First-principles data

When 1T-VS2 (under +1.12% shear between [11-20] and [0001]) is calculated with optB86b-vdW, the magnetization M is 0.2 Bohr magnetons per atom.

When tetragonal zirconium silicide Zr2Si [I4/mcm] ((001) plane strained biaxially by -0.8%) is calculated with SCAN, the density of states N(E) averaged over approximately E_F ± 0.2 eV is 0.473 states/eV per atom.